First-principles data

formula & theory & remark & segregation energy referenced to the identical defect in bulk RuAl (negative values favor segregation) [eV] \\
\hline
diffusion of the Ru vacancy along the Σ5 (210)[001] symmetric tilt grain boundary in CsCl-type RuAl & DFT-r2SCAN & not checked against measurements & -0.48 \\